Computed values

[MACE-MPA-0 (machine-learned potential)] Ti5Mo4Co (#123): formation energy = -0.13 eV per atom
[GGA-PBEsol] PtPdNiSi3 (#6): density of states within about 0.4 eV of the Fermi level = 0.268 states/eV per atom
[r2SCAN+rVV10] In2Pb3S3Te3 (R3m): computed band gap = 0.00 eV
[GGA-PBEsol] orthorhombic MgSiN2 (Pna21): hole mass (harmonic mean over directions) = 1.404 m_e
[WC] Sc2AsTe (#166): density of states within about 0.2 eV of the Fermi level = 0.481 states/eV per atom, mean Fermi velocity = 4.520 10⁵ m/s
[HSE] NiCu5 (#65), at 5 GPa: density of states within about 0.2 eV of the Fermi level = 0.237 states/eV per atom
[TM] PtNi7 (Cmmm), +2.4% biaxial strain in the (001) plane: density of states within about 0.2 eV of the Fermi level = 1.388 states/eV per atom, spin polarisation near the Fermi level = -77.50 %, largest spin moment on one atom = 0.717 μB
[GGA-PBEsol] La2PdPtAl2N2 (#11): density of states within about 0.4 eV of the Fermi level = 0.353 states/eV per atom